Calculations on a neutral Pb atom on Ge's site in clean Ge(001)-2×1, strained by −3.0% in its plane (1.20 nm² cell) with r2SCAN+rVV10 (remark: this method missed its lab check) yield a segregation energy from the ninth atomic layer to the top atomic layer (negative if favourable) of -1.40 eV, a segregation energy from the ninth atomic layer to the third atomic layer (between the dimer rows) (negative if favourable) of -0.34 eV, a segregation energy from the ninth atomic layer to the fourth atomic layer (between the dimer rows) (negative if favourable) of -0.20 eV and a segregation energy from the ninth atomic layer to the sixth atomic layer (negative if favourable) of -0.06 eV.